First-principles data

* hexagonal Si2 V1 (space group P6222), migration of the helium interstitial, highest saddle point on the [001] migration path, He adjacent to 1 V and 1 Si: r2SCAN meta-GGA minimum He-V distance 1.58 Å, minimum He-Si distance 1.84 Å, shortest distance from He to any Si site of the undistorted host lattice 1.26 Å, jump length λ of the helium atom 1.62 Å